Computed values

[transition-state theory on r2SCAN+rVV10] organosilicate glass (SiCOH) with CH3/Si = 1 (Si22C22O33H66 model), reaction Si-CH3 + HBr → Si-Br + CH4 of one molecule with one Si-CH3 bond, at one 1.84 Å bond picked as typical, with the attacked Si bonded to O at 1.62, O at 1.63, O at 1.63 and C at 1.84 Å, and the leaving C to 3 H and 1 Si at angles of 111°, 111° and 111° to the bond (remark: not checked against measurements; the glass is a bond-switching model; no tunnelling or back reaction): log10 of the pre-exponential factor in s⁻¹ at 25 °C, including the zero-point contribution = 12.2, log10 rate coefficient (s⁻¹, molecule already at the bond, 400 °C) = 0.1, log10 per-bond rate (s⁻¹, equilibrated with 1 bar of gas, 400 °C) = -6.4, log10 of the pre-exponential factor in s⁻¹ at 400 °C, including the zero-point contribution = 12.4, log10 rate coefficient (s⁻¹, molecule already at the bond, 900 °C) = 5.4, log10 per-bond rate (s⁻¹, equilibrated with 1 bar of gas, 900 °C) = -1.2
[transition-state theory on r2SCAN+rVV10] a-SnO2, reaction Sn-O + H2 → Sn-H + H-O of one molecule with one Sn-O bond, at one 2.05 Å bond picked for a low transition state, with the attacked Sn bonded to 5 O, and the leaving O to 3 Sn at angles of 102° and 131° to the bond (remark: not checked against measurements; a learned potential made the glass; other bonds change too; reducing the cations instead may be far more favourable; the H passes by way of another atom; the attacked bond doesn't fully break; no tunnelling or back reaction): log10 of the pre-exponential factor in s⁻¹ at 25 °C, including the zero-point contribution = 13.1, log10 of the pre-exponential factor in s⁻¹ at 400 °C, including the zero-point contribution = 13.0, log10 of the pre-exponential factor in s⁻¹ at 900 °C, including the zero-point contribution = 12.9